{"formula": "Ba3As2S7", "sg": "C2/c", "xc": "r2SCAN with spin–orbit coupling", "r2SCAN gap with the coupling [eV]": 2.32}
{"formula": "ThVO4Br", "sg": "C2/m", "xc": "r2SCAN with spin–orbit coupling", "r2SCAN gap with the coupling [eV]": 2.05}
{"formula": "cesium strontium magnesium arsenide (Cs2SrMgAs2)", "sg": "P-4m2", "xc": "r2SCAN with spin–orbit coupling", "r2SCAN gap with the coupling [eV]": 1.38}
{"formula": "barium tantalum nitride (Ba5TaN5)", "sg": "Pbcm", "xc": "r2SCAN with spin–orbit coupling", "r2SCAN gap with the coupling [eV]": 1.35}
{"formula": "KGaPo2", "sg": "I4/mcm", "xc": "r2SCAN with spin–orbit coupling", "r2SCAN gap with the coupling [eV]": 0.06}
{"formula": "KH2Br", "sg": "Pmmn", "xc": "r2SCAN with spin–orbit coupling", "r2SCAN gap with the coupling [eV]": 5.50}
{"formula": "Rb2Ag2PdCl6", "sg": "C2/m", "xc": "r2SCAN with spin–orbit coupling", "r2SCAN gap with the coupling [eV]": 1.64}
{"formula": "PH4Cl", "sg": "P4/nmm", "xc": "r2SCAN with spin–orbit coupling", "r2SCAN gap with the coupling [eV]": 4.98}
{"formula": "C14H12Br2O6Zn", "sg": "C2/c", "xc": "r2SCAN with spin–orbit coupling", "r2SCAN gap with the coupling [eV]": 3.65}
{"formula": "C13H14N4S", "sg": "Pc", "xc": "r2SCAN with spin–orbit coupling", "r2SCAN gap with the coupling [eV]": 3.21}
{"formula": "Sr3H5Cl", "sg": "Cmcm", "xc": "r2SCAN with spin–orbit coupling", "r2SCAN gap with the coupling [eV]": 2.71}
{"formula": "rubidium potassium tungsten sulfide (RbKWS4)", "sg": "P2_1/m", "xc": "r2SCAN with spin–orbit coupling", "r2SCAN gap with the coupling [eV]": 2.24}